Simulation summary

| Formula | Symmetry | System | Method | Remark | Result |
|---|---|---|---|---|---|
| Ga7AlN5As3 | P3m1 | biaxially strained by -3% in the (0001) plane | LDA | - | calculated E_gap 0.00 eV |
| Sm2ZnAl | Cmmm | - | PBEsol | - | net magnetic moment μ 2.98 Bohr magnetons per atom |
| Cu4Zn2Si2Se5S3 | P1 | - | r²SCAN | without LO-TO splitting | highest phonon wavenumber at q = 0 (without LO–TO splitting) 481 cm⁻¹ |
| Au2CdSiSe2STe | Cm | - | r²SCAN | - | hole conductivity effective mass (directional harmonic mean) 0.402 m_e; largest normal-mode wavenumber at the simulation cell's Brillouin-zone center 491.8 cm⁻¹; mixing energy relative to Au2CdSiS3Te and Au2CdSiSe3Te in the Cm structure 2.925 meV per atom |
| HfTa2V3C6 | P4/mmm | - | HSE06 | - | mean density of states in a window of roughly ±0.4 eV centred on E_F 0.369 states/eV per atom |
| Cs2CdS2 | Ibam | biaxially strained by +0.8% in the (010) plane | LDA | - | calculated E_gap 2.18 eV |
| AgInSn | I4mm | - | WC | doubtful | mean density of states in a window of roughly ±0.2 eV centred on E_F 0.523 states/eV per atom; mean Fermi velocity ⟨v_F⟩ 9.522 10⁵ m/s |
| SrCu2O2 | I41/amd | uniaxially strained by -2% along [001] | rigid-ion Morse (force field) | doubtful: it relaxed to a cell whose proportions differ from the given one's by over 8% | strain-induced change in total energy 2.917 meV per atom; uniaxial tensile stress (negative in compression) -3.450 GPa |
| CaAgSCl | R-3m | - | HSEsol | - | calculated minimum vertical band gap 2.804 eV |
| BaHgAsH | P4/nmm | biaxially strained by -1.5% in the (001) plane, cell otherwise fixed | HSE03 | doubtful: it relaxed to a cell whose proportions differ from the given one's by over 8%; without LO-TO splitting | highest phonon wavenumber at q = 0 (without LO–TO splitting) 787 cm⁻¹ |
| AgCu2Al2 | P3m1 | - | AM05 | - | volume per atom 14.8 Å^3/atom |
| Ca2ZnGa | Fm-3m | - | HSE06 | - | calculated E_gap 0.00 eV |
| Sn2CdO2Cl2 | C2/m | - | r2SCAN+rVV10 | - | CBM effective mass 0.48 m_e |
| Hf2ZrTaSi2 | Fmm2 | - | r²SCAN | - | electron-phonon coupling strength λ 0.281; electronic MFP λ_e (T = 300 K) 7.920 nm |
| RuPt | P4/mmm | - | PET-OMAD-S (machine-learned potential) | - | bulk modulus B 301 GPa |
| CV2 | P-3m1 | uniaxially strained by +1% along [0001] | HSE06 | - | mean density of states in a window of roughly ±0.2 eV centred on E_F 0.317 states/eV per atom; mean Fermi velocity ⟨v_F⟩ 2.748 10⁵ m/s; strain-induced change in total energy 1.694 meV per atom; uniaxial tensile stress (negative in compression) 4.827 GPa |
| K2SrSnS4 | I-42m | - | PBEsol | - | CBM effective mass 0.36 m_e |
| In2Ga2BAs5 | I-4m2 | uniaxially strained by +4.5% along [110], zero transverse strain | HISS | - | calculated E_gap 0.66 eV |
| Fe2Sb2O7 | C2/m | at the lattice parameters of Fe2As2O7 | rev-vdW-DF2 | - | calculated E_gap 0.00 eV |
| Ca2AuBi | Fm-3m | -2.25% biaxial strain in the (001) plane, other dimensions held | HSE06 | - | strain-induced change in total energy 10.37 meV per atom; ⟨σ_∥⟩ (tension positive) -2.809 GPa |
| CuAl6Ge2 | P-62m | - | HSE06 | - | mean density of states in a window of roughly ±0.2 eV centred on E_F 0.334 states/eV per atom |
| K2HfBrI5 | I4mm | - | r²SCAN | doubtful | CBM effective mass 1.07 m_e |
| Cs4HgP2 | R-3m | - | GAM | - | lowest optical phonon frequency at Γ (imaginary shown as negative) 36.76 cm⁻¹ |
| Sn4SiGe3 | Cm | uniaxially strained by +1% along [001] | SevenNet-0+D3(BJ) (machine-learned potential) | - | volume per atom 28.5 Å^3/atom |
| Nb2W3Al | R-3m | - | PET-OMat-S (machine-learned potential) | - | bulk modulus B 212 GPa |
| BeZnIBr3 | P1 | - | HSE06+D3 | - | ρ 3.699 g/cm^3; mean nearest-neighbor separation 2.275 Å; cell parameter a 5.859 Å; cell parameter along the b axis 6.085 Å; c 6.843 Å; average distance d_avg from I to the 2 nearest atoms 2.515 Å |
| A15 Ta3Au | Pm-3n | +1% biaxial strain in the (001) plane, other dimensions held | r²SCAN | - | mean density of states in a window of roughly ±0.2 eV centred on E_F 1.383 states/eV per atom; strain-induced change in total energy 5.512 meV per atom; ⟨σ_∥⟩ (tension positive) 4.994 GPa |
| Sc2Ru2Al | Immm | biaxially strained by -0.8% in the (001) plane | r²SCAN | - | maximum first-shell Al–neighbour separation r_max 2.520 Å; out-of-plane strain normal to (001) 0.813 % |
| CaV2O6 (calcium metavanadate) | C2/m | uniaxially strained by +1% along [001], zero transverse strain | HSE06+BSE | - | E_b (lowest direct exciton) 1.810 eV; photon energy of the first optically allowed exciton resonance 2.697 eV; BSE refractive index at 589 nm 2.130 |
| Co2Pt2IrAl | P4mm | - | LDA | - | net magnetic moment μ 0.58 Bohr magnetons per atom |
| Ru7Al | Fm-3m | - | PBEsol+DMFT | - | largest screened d-shell local moment in the paramagnetic phase 0.151 Bohr magnetons; maximum short-time (τ = 0) d-shell moment 1.596 Bohr magnetons; quasiparticle mass enhancement 1/Z 1.237 |
| CaZrN2 | R-3m | P = 3 GPa | r²SCAN | - | cell parameter a 3.296 Å; c 16.72 Å; ρ 5.044 g/cm^3; mean nearest-neighbor separation 2.307 Å; shortest bond length from Ca to its first coordination sphere 2.478 Å; maximum first-shell Ca–neighbour separation r_max 2.478 Å |